First-principles data

α-silver vanadium trioxide (space group C2/c); DFT-r2SCAN; RMS atomic displacement (Ag, a axis, 298 K) 0.167 Å; root-mean-square displacement of silver atoms along b at 298 K 0.177 Å; 298 K rms displacement ⟨u_c²⟩^(1/2) of silver atoms 0.165 Å; RMS atomic displacement (V, a axis, 298 K) 0.140 Å; root-mean-square displacement of vanadium atoms along b at 298 K 0.144 Å; 298 K rms displacement ⟨u_c²⟩^(1/2) of vanadium atoms 0.108 Å
PrBO3 (praseodymium orthoborate) (space group Pnma), Tm-for-Pr substitution, in the growth that favours it most; r²SCAN with HSE06 band edges; formation energy ΔE_f with the Fermi level at the center of the bandgap 0.70 eV
hexagonal antiperovskite Ba3SbN (space group P63/mmc), vacancy on the Sb sublattice; DD-RSH-CAM (remark: further charges may be stable); (+2/+1) charge transition level above the VBM 0.61 eV; (+2/+1) charge transition level below the CBM 0.88 eV; (+1/0) charge transition level above the VBM 1.50 eV; (+1/0) charge transition level below the CBM 0.00 eV
zinc blende aluminium arsenide, Ti-for-Al substitution; DD-RSH-CAM; E_ZPL (electron capture, initial charge +1) 1.71 eV; d_FC (electron capture, initial charge state +1) 0.20 eV; average vibrational quantum for electron capture by a centre of charge +1 39 meV; PL band maximum ħω_max for radiative capture of a CBM electron in charge state +1 1.51 eV; luminescence band width at 300 K for capture of an electron by the defect with charge +1 0.26 eV
MgPt4Ge2 (space group P42/mnm); DFT-r2SCAN; V_zz(Pt) -10.4 ×10²¹ V/m²; asymmetry parameter of the electric field gradient at Pt 0.15
Al6Ge5(10-11) (R-3c)/AgInTe2(110) (I-42d); r²SCAN+rVV10; ideal work of separation (W_sep) 0.54 J/m²; dipole-induced potential shift at the interface -0.08 eV
4H-SiC with an amorphous Ti0.8Sc0.2O1.9 overlayer; DFT-r2SCAN (remark: a learned potential made the glass); density ρ of the insulating film 3.449 g/cm³; insulator ε_∞ 4.668
Ba3ScIr2O9 (space group P-3m1); DFT-r2SCAN; D(E_F) with spin-orbit interaction 0.26 per eV per atom
KIr2F11 (space group I4/mcm); DFT-r2SCAN; V_zz(Ir) 1.67 ×10²¹ V/m²; asymmetry parameter of the electric field gradient at Ir 0.25
BaMnO2I (space group Cmcm); DFT-r2SCAN; MFA critical temperature T_c 204 K; Curie–Weiss θ -219 K
α-quartz germanium(IV) oxide, complex formed by an Y-for-Ge substitution and a P-for-Ge substitution; DFT-HSE06 (remark: the host may rearrange around P_Ge–Y_Ge(+2)); (+2/+1) charge transition level above the VBM 0.58 eV; (+2/+1) charge transition level below the CBM 4.97 eV
BaMnIrO6 (space group P312); r²SCAN + SOC; local orbital moment on Mn for spin quantisation along the c axis -0.021 μ_B; local orbital moment on Ir for spin quantisation along the c axis -0.040 μ_B; local orbital moment on O for spin quantisation along the c axis 0.016 μ_B; Ir orbital moment for magnetization along [1 −1 0] -0.010 μ_B; O orbital moment for magnetization along [1 −1 0] 0.010 μ_B
Ca11Al14O32 (space group C2), hole carriers; HSE06 + SOC (remark: The holes are so heavy that they may hop rather than move in bands, which the calculation assumes); peak τ-scaled power factor σS²/τ at 900 K 0.20 ×10¹⁰ W/(m K² s)
SrGa2As2 (space group P2/m); r²SCAN + SOC (remark: The undoped crystal's own electrons and holes change the coefficient by 10 μV/K or more up to 10¹⁹ per cm³ at 900 K, and the second set's often at heavier doping and lower temperature too. Those values hang on the gap, and on giving electrons and holes the same relaxation time. r2SCAN usually makes a gap too narrow. HSE06 gives these bands a gap of 0.83 eV); Seebeck coefficient α (undoped, direction of maximum σ, T = 300 K) -45 μV/K
ScRhIrSi2 (space group I-4m2); DFT-r2SCAN; V_zz(Ir) 2.96 ×10²¹ V/m²; asymmetry parameter of the electric field gradient at Ir 0.00; Ir quadrupolar coupling magnitude 58.3 MHz; max. NQR freq. (Ir) 29.2 MHz; asymmetry parameter of the electric field gradient at Si 0.31
NaHg2O2I (space group P6222); DFT-r2SCAN; Hg quadrupolar coupling magnitude 561 MHz; max. NQR freq. (Hg) 281 MHz
NbP(001) (I41md)/Nd2O2Se(0001) (P-3m1); r²SCAN+rVV10; dipole-induced potential shift at the interface 1.89 eV
diamond-cubic germanium (space group Fd-3m), complex formed by substitutional In and substitutional Ga; DFT-HSE06; defect magnetic moment μ in the q = 0 state 0 μ_B; defect magnetic moment μ in the q = -1 state 1 μ_B; defect magnetic moment μ in the q = -2 state 0 μ_B
SiO2(110) (I-42d)/CdSe(11-20) (P63mc); r²SCAN+rVV10; ideal work of separation (W_sep) 0.19 J/m²; shortest nearest-neighbor distance across the interface 2.70 Å; dipole-induced potential shift at the interface -0.48 eV
CoFeCr4S8 (space group F-43m); DFT-r2SCAN; mean atomic volume 18 Å^3/atom
Ca2IrCu3Ge4 (space group P-4m2); DFT-r2SCAN; V_zz(Ir) -7.70 ×10²¹ V/m²; asymmetry parameter of the electric field gradient at Ir 0.00
Fe3Rh3Pt2 (space group Pmmm); r²SCAN + SOC; magnetic anisotropy field H_K 17 T
RbTmO2 (space group R-3m), Cl-for-O substitution; r²SCAN with HSE06 band edges (remark: further charges may be stable; 4f levels left out); (+1/0) charge transition level above the VBM 5.12 eV
SrRhIrO6 (space group P312); DFT-HSE06; computed band-gap energy 1.0 eV